Simulation summary

Formula & Space group & System & Functional & Remark & Result & measured \\
\hline
Zr2S3Se & - & freestanding sheet, +0.8% in-plane biaxial strain & GFN1-xTB (tight binding) & - & energy relative to the unstrained cell 1.440 meV/atom; mean in-plane stress, positive in tension 0.739 N/m & - \\
Si2CGe & I-42d, tetragonal & ε_biax = +2% in the (001) plane, all other strains zero & LDA & without LO-TO splitting & highest zone-center phonon 680 cm-1 & - \\
Ta2N2PCl & Pc, monoclinic & (010)-plane biaxial strain: -1% & PBE & - & longest distance from P to its first shell of neighbours 2.525 Å; strain normal to the (010) plane 0.600 % & - \\
bcc Fe & Im-3m & - & rSCAN & - & density of states within about 0.2 eV of the Fermi level 0.761 states/eV per atom; mean Fermi velocity 4.367 10⁵ m/s; spin polarisation near the Fermi level -68.21 %; largest spin moment on one atom 2.681 μB & ordered moment = 2.2 μB (for Fe, polarized neutron diffraction) \\